Calculated properties

- isolated system of one neutral hydrogen atom and one neutral argon atom, for the lowest state found, signed by the polarity of the argon end: scalar-relativistic r2SCAN dipole moment μ at an interatomic distance of 1.2 Å 2.02 D, dipole moment μ at an interatomic distance of 1.3 Å 1.85 D, dipole moment μ at an interatomic distance of 1.4 Å 1.64 D, dipole moment μ at an interatomic distance of 1.5 Å 1.43 D, dipole moment μ at an interatomic distance of 1.6 Å 1.24 D, dipole moment μ at an interatomic distance of 1.8 Å 0.91 D
- gaseous Co(CH2CHCH2)(CO)3: ωB97X-D3(BJ) dipole moment μ 1.75 D